Simulation summary

According to PBE, trigonal Ge7 K1 Na1 in P3m1 has a formation energy of 0.04 eV per atom.
According to PBE+D3(BJ), trigonal ordered GaTe0.25Se0.5S0.25 in P3m1 has a formation energy of -0.50 eV per atom.
At the PBEsol level, rhombohedral Cd1 Mn1 Se2 in R-3m shows a formation energy of -0.45 eV per atom.
At the optB88-vdW level, rhombohedral ordered AlTe0.5Se0.5 in R3m shows a formation energy of -0.60 eV per atom.
At the PBE level, GeAs2S2Te2 in I-4m2 (remark: doubtful: it includes the strain energy of another functional's geometry) shows a formation energy of 0.09 eV per atom.
At the r2SCAN level, H2InFeO4 in Pm (remark: doubtful: it includes the strain energy of another functional's geometry) shows a formation energy of -1.41 eV per atom.
At the PBE+U level, orthorhombic Ag1 Fe1 O4 Si1 in Pnma shows a formation energy of -1.98 eV per atom.
At the r2SCAN level, cubic Ca1 O3 W1 in Pm-3m shows a formation energy of -2.47 eV per atom.
According to LDA, tetragonal Al1 Cd1 Ga1 Se4 in I-4 has a formation energy of -0.69 eV per atom.
At the PET-OMat-S (machine-learned potential) level, hexagonal Ba1 Li1 P1 in P-62m shows a formation energy of -0.85 eV per atom.
According to MACE-MPA-0 (machine-learned potential), Fe6CoNi5 in P4/mmm has a formation energy of -0.03 eV per atom.
According to PBE, orthorhombic Ag1 Nb1 in Pmma has a formation energy of 0.26 eV per atom.
At the PBE level, tetragonal As4 Ca2 Co1 Pd2 in I4/mmm shows a formation energy of -0.71 eV per atom.
At the LDA level, hexagonal C2 Hf3 in P6_3/mmc (remark: doubtful: it includes the strain energy of another functional's geometry) shows a formation energy of -0.79 eV per atom.
According to PBEsol, a sheet of GeSn3O4 has a formation energy of -1.21 eV per atom.
According to r2SCAN, monoclinic N8 Si5 Zr1 in Pm (remark: doubtful: it includes the strain energy of another functional's geometry) has a formation energy of -1.20 eV per atom.
At the MACE-MPA-0 (machine-learned potential) level, hexagonal Ge1 Ni2 in P6_3/mmc shows a formation energy of -0.28 eV per atom. In the lab, Ge1 Ni2 (Pnma) shows a formation enthalpy of -26.3 kcal/mol, or -0.38 eV/atom (298 K).
At the LAK level, rhombohedral Mo1 Nb1 in R-3m (remark: doubtful: it includes the strain energy of another functional's geometry) shows a formation energy of 0.36 eV per atom.
According to PBE, VSnS4 in P2/m (remark: doubtful: it includes the strain energy of another functional's geometry) has a formation energy of -0.50 eV per atom.
At the PET-OMat-S (machine-learned potential) level, orthorhombic Co2 Ru2 Ta1 W1 in Imm2 shows a formation energy of 0.01 eV per atom.
At the PBEsol level, trigonal Al1 As1 Ga2 Sb2 in P3m1 shows a formation energy of -0.18 eV per atom.
At the LDA level, cubic ordered PtIn1.25Ga0.75 in P-43m (remark: doubtful: it includes the strain energy of another functional's geometry) shows a formation energy of -0.41 eV per atom.
At the PBE level, orthorhombic Fe1 Sn3 Ti1 in Cmce shows a formation energy of -0.03 eV per atom.
According to PBE, orthorhombic Al2 B2 Mo1 in Imm2 (remark: doubtful: it includes the strain energy of another functional's geometry) has a formation energy of 0.03 eV per atom.
At the PET-MAD-S 1.6 (machine-learned potential) level, In6AsSb5 in Cm shows a formation energy of -0.25 eV per atom.
According to PET-OMAD-S (machine-learned potential), orthorhombic ordered Hf0.5Ti0.5S2 in Cmmm has a formation energy of -1.35 eV per atom.
According to PBEsol, rhombohedral Cd2 Dy4 Li1 Re1 in R-3m has a formation energy of -0.06 eV per atom.
According to rev-vdW-DF2, W2MoReSe8 in Pmm2 has a formation energy of -0.47 eV per atom.
At the r2SCAN level, HfZrN2 in P-6m2 (remark: doubtful: it includes the strain energy of another functional's geometry) shows a formation energy of -1.96 eV per atom.
According to PBEsol, Rh2Bi in Fm-3m has a formation energy of 0.17 eV per atom.
At the PBE level, La2Mn2N3Cl3 in P-6m2 shows a formation energy of -0.86 eV per atom.
According to rev-vdW-DF2, rhombohedral Ba1 F2 Ge1 I2 in R-3m has a formation energy of -1.73 eV per atom.